ZrAg5 (space group #12) by r²SCAN => real part of the dielectric function at 633 nm -7.9, ε2 at 633 nm 17